Simulation summary

| compound | space group | case | functional | remark | result |
|---|---|---|---|---|---|
| bare Cu(110) following fluorine adsorption, 22.3 × 10¹⁴ cm⁻² F added | - | reaction 1/2 F2(g) → F(surface), simulation cell with a 0.72 nm² cross-section parallel to the surface | r2SCAN+rVV10 | this method missed its lab check; a rebuilt layer, which a real surface needn't reach | average ΔE of reaction over the coverage range from zero to the present coverage -2.97 eV; mean energy of reaction for raising the coverage from 16.7 per nm² to this value -2.79 eV |
| cassiterite (tin dioxide) | - | point defect Ga_Sn, charge +1, spin 1, about C2v symmetry, nucleus: O with 1 Ga at 1.98 Å and 2 Sn at 2.09 Å, 2.8 Å from the atom with the most spin, mean of 2 alike | DD-PBE0 on HSE06 geometries | - | ¹⁷O hyperfine coupling (Axx + Ayy + Azz)/3 -3.22 MHz; ¹⁷O anisotropic HFCC A_aniso (A∥ = A_iso + 2A_aniso) -2.94 MHz; ¹⁷O quadrupole coupling constant 6.35 MHz; Voronoi spin population of the atom 0.048 electrons |
| clean Ru(0001) surface | - | reaction C4H9S* → C4H9* + S* at a full inhibitor layer of butanethiol (bound by BuSH → C4H9S* + ½ H2; 5.7 per nm²), cell footprint 1.57 nm² | r2SCAN+rVV10 | - | transition-state Bader charge of the reacting Ru atom 0.15 e; transition-state Bader charge of the reacting C atom -0.16 e; transition-state Bader charge of the reacting S atom -0.44 e |
| loss of one H atom from adsorbed CH3CH2CH to the Ni/Si-terminated NiSi(111) surface, leaving CH3CH2C* and H* | - | - | optB88-vdW//rev-vdW-DF2 | not checked against measurements | reaction energy with each species adsorbed separately 0.04 eV |
| O atom loss from gaseous MnOF2 to form MnF2 | - | - | ωB97M-V//ωB97X-D3(BJ) | not checked against measurements; the double hybrid and the other functionals disagree | BDE at 0 K 2.45 eV |
| oxygen vacancy in TaN(001)/a-HfO2/TaN(001) stack with oxygen content raised by 4.8 atoms per nm² | - | 3-fold Hf-coordinated site in a-HfO2, 3.8 Å from the electrode's outermost plane at interface 2, 8.0×10¹³ cm⁻² | r2SCAN meta-GGA | one site in one model; includes a wider rearrangement of the stack; only its sign was checked against measurements | ΔΦB,n (> 0 when the effective work function increases) -0.22 eV |
| free pair of neutral iodine and tantalum atoms | - | lowest unrestricted SCF solution located | scalar-relativistic LDA | unlike r2SCAN's | number of spin-up minus spin-down electrons with the atoms 2.4 Å apart 2 |
| amorphous InGaZnO_x (In/Ga/Zn molar ratio 2/3/1) | - | O atom (bonded to 1 In, 1 Ga and 1 Zn; 3.53 Å from the defect) at an O vacancy holding two H (charge +2; as one H on metal and a hydroxyl; the missing O was bonded to 2 In, 1 Ga and 1 Zn; nearest metals Ga at 1.8 Å, In at 2.2 Å, Zn at 2.5 Å, In at 2.5 Å and In at 3.6 Å) | LAK on r2SCAN geometries | such values missed their lab check; a learned potential made the glass | ¹⁷O QCC (C_Q) 4.91 MHz |
| MgCu2 | Fd-3m | r2SCAN structure | LAK | - | vF (Fermi-surface average) 9.65 ×10⁵ m/s |
| gas-phase ion-pair formation e⁻ + SbH(NHMe)2 → SbH(NHMe)⁻ + NHMe⁺ (rearranged) + e⁻ | - | - | ωB97M-V//ωB97X-D3(BJ) | not checked against measurements | thermochemical threshold at 0 K 7.27 eV |
| gaseous TiCl3(acac)⁺ | - | doublet, cation of: (acetylacetonato)trichlorotitanium | ωB97X-D3(BJ) | - | max. bond angle Cl-Ti-O 165 deg; oxygen–titanium–oxygen angle 77 deg |
| clean Si(001)-2x1 | - | reaction AsH3(g) → AsH2* + H* (dissociative adsorption; AsH2 goes to the Si atom and H to the C atom) at the two atoms of one dimer (bare Si and bare C), cell cross-section 2.36 nm² parallel to the surface | RPBE//r2SCAN+rVV10 | r2SCAN+rVV10 missed its lab check on barriers | barrier height referenced to the adsorbed state 0.60 eV; ETS − E(separated reactants) 0.41 eV; reverse reaction barrier 2.44 eV |